crystal, space group, method, permittivity at 633 nm (ε1), permittivity at 633 nm (ε2)
intermetallic Pt6CuSn, "Fm-3m, cubic", r²SCAN, -5.6, 33
intermetallic VMoIrPt, "Pmmm, orthorhombic", r²SCAN, 3.9, 43
Ba2PdAuSb2 (barium palladium gold antimonide), "P-6m2, hexagonal", r2SCAN+rVV10, 3.2, 13
intermetallic Ir2Ga5, "C2/c, monoclinic", r²SCAN, 11, 23
BaMo3Te3 (barium molybdenum telluride), "P6_3/m, hexagonal", r2SCAN+rVV10, 16, 7.9
Y2Pt6CuB (yttrium platinum copper boride), "R-3m, rhombohedral", r²SCAN, 2.9, 25
intermetallic TiWCr4, "F-43m, cubic", r²SCAN, 11, 55
Hf6ZnSb2, P-62m, r²SCAN, 3.5, 22
Y2Rh5InSi2 (yttrium rhodium indium silicide), "P4/mbm, tetragonal", r²SCAN, -0.38, 18
Co2AlGe (cobalt aluminum germanide), "P4/mmm, tetragonal", r²SCAN, 6.1, 12
SrAu6Si2 (strontium gold silicide), "P4/mmm, tetragonal", r²SCAN, -7.2, 18
intermetallic TaV2Sn, "P4/mmm, tetragonal", r²SCAN, 7.3, 29
intermetallic LaPdZn2Al, "Imm2, orthorhombic", r²SCAN, -7.3, 13
TaNbB4 (tantalum niobium boride), "Immm, orthorhombic", r²SCAN, -14, 19
LaPt3Si2, C2/m, r²SCAN, -3.9, 14
Ni3PdSe8 (nickel palladium selenide), "C2/m, monoclinic", r2SCAN+rVV10, -0.84, 22
β-PaH3, Pm-3n, r²SCAN, 1.0, 7.2
MgZr5Sb3 (magnesium zirconium antimonide), "P6_3/mcm, hexagonal", r²SCAN, -2.2, 20
intermetallic SrMgPt, "Pnma, orthorhombic", r²SCAN, -7.4, 16
Sc2ZrAlO, P4/mmm, r²SCAN, 4.2, 30
intermetallic La3Pt4Zn2, "C2/m, monoclinic", r²SCAN, -1.3, 13
ThRe4Si2 (thorium rhenium silicide), "Pnnm, orthorhombic", r²SCAN, 17, 20
intermetallic Sc12Ni6Bi, "Im-3, cubic", r²SCAN, 6.5, 21
ScTaRu2, Fm-3m, r²SCAN, 7.3, 23